Calculated properties

Calculations on an O atom (bonded to 1 In and 3 Zn; 4.00 Å from the defect) at interstitial H (charge +1; as a hydroxyl; nearest metals Zn at 2.5 Å, Zn at 2.5 Å, Zn at 2.6 Å, Zn at 2.7 Å and Ga at 3.2 Å) in amorphous In-Ga-Zn oxide (In:Ga:Zn = 1:1:4) with r2SCAN (remark: not checked against measurements; a learned potential made the glass; without the cell's charged background, about 0.2 eV higher per unit of positive charge; with the core hole its sign may differ) yield an initial-state O 1s binding-energy shift (relative to its element's mean in the defect-free film) of 0.52 eV and an initial-state O 1s binding-energy shift (relative to the same atom without the defect) of 0.47 eV.
Calculations on h-BN (monolayer, free-standing), defect: Ga_N with HSE06 (remark: a further charge may be stable) yield a most stable charge with Fermi level in mid gap of 0.00 e, a highest stable charge of 1 e and a lowest stable charge of -1 e.